Compound  Space group  Theory  Remark  Result  measured
Au2S3Si  #9  HSE06  -  calculated band gap 2.72 eV  -
Ga4PAs3  Pm  PET-OMAD-S (machine-learned potential)  -  Debye temperature derived from elastic moduli 325.9 K  -
AuNSr2  #166  PBEsol  -  K0 49 GPa  -
CsRbK2ZnAs2  R3m  SCAN+rVV10  -  direction-averaged hole mass mh (harmonic mean) 1.534 m0  -
CdSbCl  P21/m  optB88-vdW  -  conduction-band effective mass 0.18 m0  -
Ta2VPt  P4/mmm  HSE06  -  K0 236 GPa  -
Hf3Se5Te3Zr  #156  rVV10  -  K0 32 GPa  -
AsInPd5  #123  r²SCAN+D3(BJ)-ATM  -  ΔEf -0.54 eV atom⁻¹  -
Se4SnZn2  #121  PBEsol  -  K0 36 GPa  -
SrBe2P2  I4/mmm  SOGGA11  without LO-TO splitting  top zone-centre optical mode 560 cm-1  -
AlSb  #216  DD-RSH-CAM  -  calculated Eg (direct) 2.010 eV  smallest direct gap = 2.3 eV (zincblende, 295 K, critical point E0, electroreflectance)
BCu2InSe4  #82  r²SCAN  -  minimum optical phonon frequency ω_min at the Γ point (imaginary modes negative) 59.83 cm-1  -